With r2SCAN+D3(BJ), we obtain for C₂H₄FNS in No. 2 (under an applied pressure of 2 GPa) a volume per atom of 9.7 Å³ per atom.
With DFT (r2SCAN), we obtain for UFeS₃ in No. 63 (uniaxial [001] strain of +1.6%) (remark: doubtful: it relaxed to a cell whose proportions differ from the given one's by over 8%) a near-Fermi-level density of states (DOS, window half-width ≈ 0.2 eV) of 0.174 states/eV per atom, a spin polarization ratio near the Fermi energy of 40.73 %, a largest atomic spin magnetic moment of 3.438 μB, a total energy per atom referenced to zero strain of 0.283 meV atom⁻¹ and a uniaxial stress (+ tensile, − compressive) of 1.691 GPa.
Calculations on SiSeS in No. 57 (ordering with Pbcm symmetry, 67% of pairs unlike) with MACE-MPA-0 (machine-learned potential) (remark: doubtful: it includes the strain energy of another functional's geometry) yield a heat of formation of -0.56 eV/atom.
With DFT-LDA, we obtain for Hf₃Ta₃Si₄ in No. 38 (uniaxial [100] strain of +2%) a near-Fermi-level density of states (DOS, window half-width ≈ 0.2 eV) of 0.316 states/eV per atom.
With DFT (r2SCAN), we obtain for Cr7Ga3 in C2/m (+4.5% uniaxial strain along [010], other dimensions held) (remark: doubtful) a net spin moment of 1.01 μB/atom.
With DFT (PBEsol), we obtain for CoPtMn₂ in No. 119 (remark: doubtful: it relaxed to a cell whose proportions differ from the given one's by over 8%) a heat of formation of -0.16 eV/atom.
With DFT-LDA, we obtain for MnAl₂Ga in No. 194 (moments aligned in the same direction) (remark: doubtful) a volume per atom of 14.1 Å³ per atom.
Calculations on Ag4Pt in R-3m with DFT (r2SCAN) yield a theoretical VBM–CBM gap of 0.00 eV.